DFT results

According to r2SCAN+U, rhombohedral Li2HfMoO6 [R3] has a shear modulus of 75 GPa and a Young's modulus (Y) of 185 GPa.
At the r²SCAN level, orthorhombic NaAg5Si3O9 [P212121] shows a formation enthalpy of -1.71 eV atom⁻¹.
At the r2SCAN, of the electrons alone, at long wavelengths level, orthorhombic TiSnO4 [Cmmm] shows a birefringence of 0.293 and a refractive index of 2.289.
At the strained cells' levels (r2SCAN, without spin-orbit coupling) level, tetragonal Sr10Au5Bi2Sb3 [I4/mmm] (temperature: 600, bands: hse06, carriers: electrons, doping: 19) shows a conduction-band deformation potential of 3.3 eV.
According to r2SCAN+rVV10, tetragonal KAu8Ga14 [I4/mmm] has a formation enthalpy of -0.22 eV atom⁻¹.
At the r²SCAN level, orthorhombic GaAlSiO4 [Pna21] shows a K0 of 36 GPa.
According to r2SCAN+U, the (001) facet of triclinic ordered W0.5Mo0.5O3 [P-1] has an E_vac − E_VBM of 7.85 eV.
At the r²SCAN level, the (10-1) facet of monoclinic cesium aluminate [P2/m] shows an E_vac − E_VBM of 2.99 eV.
At the r2SCAN with the gap of HSE06, with independent particles level, Th2N2S [P-3m1] shows a n_max at 1550 nm of 2.62.
At the r²SCAN level, orthorhombic Cu2Pt4SiB2S10 [P2221] shows a shear modulus of 43 GPa and a Young's modulus (Y) of 114 GPa.
According to r²SCAN, the (121) surface of TlAlO3 [Pnma] has an E_surf of 1.14 J/m².
At the phonons alone in r2SCAN, at 300 K level, hexagonal Zr3Be4Se [P-6m2] (spin-orbit: if heavy) shows an intrinsic (phonon-limited) resistivity ρe-ph at T = 300 K (r²SCAN plus SOC correction, if any) of 37.06 uOhm cm and a conduction-electron mean free path at 300 K calculated with r2SCAN plus any correction for spin-orbit interaction of 7.9 nm.
According to HSE, trigonal Li2Ca7Mg12P12S2 [P3m1] has a theoretical density of 2.29 g/cm³ and an energy relative to competing phases of 12 meV per atom.
According to Boltzmann equation in r2SCAN, with Ag's mass set to 63.5, tetragonal Ag2MgGeTe4 [I-42m] (temperature: 300, mass of: Ag, mass: 63.5) has a directionally averaged κL at 300 K from the r2SCAN phonon BTE with one element's mass altered of 1.44 W/m·K, a lattice thermal conductivity along the most conductive direction at 300 K (BTE, r2SCAN, atomic mass of one element changed) of 1.58 W/m·K, a r2SCAN BTE phonon thermal conductivity κph in the direction of poorest heat conduction at 300 K, with one element assigned a different mass of 1.15 W/m·K, a κ_lat anisotropy ratio (max/min) at 300 K from the r2SCAN phonon BTE with mass substitution on a single element of 1.37, a κ_lat (avg., isotopically pure, 300 K, r2SCAN-BTE, mass of one element modified) of 1.46 W/m·K and a mean relative phonon linewidth at 300 K (BTE, r2SCAN, one element's mass changed) of 3.16 %.
At the r2SCAN+U level, rhombohedral NiGeO3 [R-3] shows a theoretical density of 6.18 g/cm³ and an energy relative to competing phases of 25 meV per atom.
According to r²SCAN, cubic GaCr2Te4 [Fd-3m] has a maximum local moment m_max of 3.39 Bohr magnetons, a saturation magnetisation μ_0M_s of 0.40 T, an absolute spin polarisation at the Fermi level of 67 % and an energy change from FM to the most stable non-FM ordering of 56 meV per magnetic atom.
At the r²SCAN level, hexagonal ThCuSi [P63/mmc] shows a K0 of 120 GPa.
At the r²SCAN level, tetragonal AgAlGeSe4 [I-4] shows a formation enthalpy of -0.56 eV atom⁻¹.
According to Boltzmann equation in the hybrid HSE06, tetragonal Ba2CuMoO6 [I4/mmm] (remark: without scattering by spins) has a lattice thermal conductivity anisotropy ratio κ_max/κ_min at 300 K (BTE, HSE06) of 1.83, a lattice thermal conductivity along the least conductive direction at 300 K (BTE, HSE06) of 2.75 W/m·K and an orientation-averaged phonon thermal conductivity at 300 K calculated with the HSE06 hybrid functional of 4.27 W/m·K.
According to r2SCAN+U, CsTlTi4V6O24 [P21] has a shear modulus of 44 GPa and a Young's modulus (Y) of 111 GPa.
At the Boltzmann transport at a constant relaxation time (r2SCAN's bands fitted to HSE06's, with spin-orbit coupling) level, hexagonal Ra3PbO [P63/mmc] (temperature: 300, bands: hse06, doping: 20) shows a CRTA Seebeck coefficient α at a p-type carrier density of 10²⁰ cm⁻³ and 300 K of 62 μV K⁻¹, a conductivity effective mass at a hole concentration of 10²⁰ cm⁻³ and 300 K of 0.38 m₀, a complexity factor Nv*K* at a hole doping level of 10²⁰ cm⁻³ and T = 300 K of 1.3, a maximum p-type power factor at 300 K (τ = 10 fs) of 3.4 μW/(cm K²), a p-type PF_max (best axis, 300 K, τ = 10 fs) of 4.5 μW/(cm K²) and a p-type power factor anisotropy at 300 K (best-axis peak over worst-axis value at the same doping) of 3.5.
According to HSE06+D3, rhombohedral AgAsO3 [R-3] has a formation enthalpy of -0.93 eV atom⁻¹.
At the r²SCAN level, tetragonal LiGaGe2N4 [I-4] (temperature: 300) shows a lattice thermal conductivity along the most conductive direction at 300 K (BTE, r2SCAN) of 83.35 W/m·K, an isotope-pure κph at T = 300 K, averaged over directions (BTE, r2SCAN) of 83.24 W/m·K, a 4ph scattering rate Γ_4ph normalised by the total rate for heat-carrying modes at 300 K (BTE with r2SCAN force constants) of 1.7 %, a MFP below which phonons contribute 50% of κ_lat at 300 K (r²SCAN, BTE) of 249.6 nm, a lattice contribution to the thermal conductivity along a at 300 K (Boltzmann transport, r2SCAN functional) of 68.49 W/m·K and a b-axis lattice thermal conductivity at 300 K from the Boltzmann transport equation with r2SCAN of 68.49 W/m·K.
According to r²SCAN, tetragonal La3TiN4F [I4/mcm] has a theoretical density of 6.53 g/cm³, an energy relative to competing phases of 9 meV per atom and a cohesive energy per atom of 6.11 eV atom⁻¹.
According to r²SCAN, tetragonal magnesium tantalate [P42/mnm] has a net magnetic moment μ of 0.00 μ_B/atom.
At the r²SCAN level, monoclinic KLa2Ga3Ge5As4O2 [P2/m] shows a lattice thermal conductivity along the most conductive direction at 300 K (BTE, r2SCAN) of 8.85 W/m·K.
At the r2SCAN+U level, orthorhombic ZnPt3O6 [Cmmm] shows a net magnetic moment μ of 0.00 μ_B/atom.
At the r2SCAN+rVV10 level, Cs2Te2S [Pnma] shows a volume of 39.0 Å3/atom.
According to r2SCAN+rVV10, triclinic Ga8Bi3Sb5 [P1] has a shear modulus of 31 GPa and a Young's modulus (Y) of 77 GPa.
According to HSE06 with spin-orbit coupling where it matters, at 300 K, tetragonal In2WN4 [I-42d] has a valence-band DOS effective mass md* from HSE06 of 2.71 m₀.
At the r2SCAN+U level, NaGdTiMoO6 [P21] shows a theoretical density of 6.04 g/cm³ and an energy relative to competing phases of 37 meV per atom.
According to HSE, Ge2AsP [R3m] has a volume of 25.3 Å3/atom.